Within HSE06 at r2SCAN's lattice, C on Si's site next to N on C's site in 3C-SiC (space group F-43m) (3C polytype, charge +1, C3v symmetry) is found to have an average distance between the defect C atom and 3 neighboring C atoms of 1.529 Å and an average distance between the defect N atom and 3 neighboring Si atoms of 1.785 Å.